Formula & Space group & System & measured & Functional & Remark & Theoretical band gap [eV] \\
\hline
WS3 & Pm-3m & +1% uniaxial strain along [111], other dimensions held & - & TM & - & 0.00 \\
Au1 Mo2 & I4/mmm & under 15 GPa pressure & - & r²SCAN & - & 0.00 \\
thiourea (CH4N2S) & Pnma & under 1.5 GPa pressure & - & DD-RSH-CAM & - & 5.92 \\
H16 Na2 O12 S1 & P-1 & +2.25% (001) biaxial strain, out-of-plane dimension fixed & - & HSE06+D3 & - & 6.92 \\
Hf4Rh4Sb3As & P-43m & on the lattice of Ti4Rh4Sb3As & - & LDA & - & 1.28 \\
Be1 P1 Sb1 Sn1 & Cc & in the unit cell of BeSnPAs & - & HSE & - & 0.34 \\
bcc V & - & +1.5% axial strain in the [111] direction & unstrained V (Im-3m): band gap = 0 eV (a metal, no gap) & HISS & - & 0.00 \\
O5 Ta2 & C2/m & - & O5 Ta2 (phase not stated): band gap = 4.0 eV (n-type) & HSE & - & 4.73 \\
Bi2 Ca1 Sn2 & R-3m & under biaxial strain of -2% in the (10-10) plane & - & r²SCAN & - & 0.00 \\
Heusler MnRu2Sb & - & - & - & HISS & - & 0.00 \\
Au2 Ni1 Sn1 & R3m & +1.8% shear, axes [1-100] and [0001] & - & HSE & - & 0.00 \\
As1 Nb6 Sn2 & P-62m & in the unit cell of Hf6Sn2As & - & HSEsol & - & 0.00 \\
Ni1 Si1 V1 & P-62m & - & - & HSE & not the ground state & 0.00 \\
Cl12 Re1 Te2 & P-1 & +2.4% axial strain in the [001] direction & - & LDA & - & 0.34 \\
Mg1 Mn1 O6 Te1 & P312 & under 2 GPa pressure & - & HSE & not the ground state & 3.75 \\
S1 Sc6 Sn1 Te4 & C2/m & in the unit cell of Sc6GeTe4S & - & LDA & - & 0.00 \\
Al1 Cd3 Pd4 & I4/mmm & - & - & HSE & - & 0.00 \\
Sc2AgZn & Pmma & +1% biaxial strain in the (001) plane & - & GGA-PBEsol & - & 0.00 \\
Au2 Ge1 O3 & Cc & - & - & HSE & - & 1.61 \\
Ge4 Ir8 Li3 Mg1 & I4/mmm & - & - & HSE & - & 0.00 \\
Mo1 O12 W3 & I4mm & under 9 GPa pressure & - & GW (G0W0@HSE06) & - & 1.47 \\
Br5 Cl1 Cs2 Ti1 & I4mm & in the unit cell of Cs2HfClBr5 & - & r²SCAN & - & 1.86 \\
Li2HCl & R-3m & +1% biaxial strain in the (0001) plane & - & HSE06@PBE & - & 5.07 \\
Ni2 Ti1 Zn1 & P4/mmm & - & - & HSE & - & 0.00 \\